{"compound": "β-Si3N4(0001) functionalized with NH2 at 6.0/nm² and NH at 6.0/nm²", "system": "band of the symmetric C-H stretch of CH3 bonded to C (2 modes per cell) at the reacting site after the step Ru(dmbd)(CO)3 → Ru(dmbd)(CO)2* + CO (dmbd = 2,3-dimethylbutadiene), computational cell 1.5 nm² in area", "method": "r2SCAN+rVV10", "remark": "not checked against measurements; the product may have lower forms", "out-of-plane IR intensity per cell [km/mol]": 13}
{"compound": "α-cristobalite SiO2(101) surface with 4.9 single silanol groups per nm²", "system": "band of the Si-O stretch of OH bonded to Si (2 modes per cell) at the reacting site before the step O-Ru(C5H5)* + H2O + H2O → O-Ru(OH)* + CpH + H2O (earlier: RuCp2 binds at O-H and loses Cp as CpH), computational cell 1.6 nm² in area", "method": "PBEsol", "remark": "not checked against measurements; rough, from few k-points", "in-plane infrared intensity Ix + Iy per cell [km/mol]": 360}